Simulation summary

crystal; space group; method; bulk modulus B [GPa]
MnPd5Cu4; #123; r²SCAN; 167
Sc4Ni3Al16; #123; r²SCAN; 105